{"compound": "Hf4Al3", "space_group": "P6/mmm", "system": "no spin", "method": "r²SCAN", "mean atomic volume [Å³ per atom]": 19.1}